[DFT (r2SCAN)] B13N2 (C2/m, #12): rms displacement along one axis at 298 K (B) = 0.060 Å, rms displacement along one axis at 298 K (N) = 0.053 Å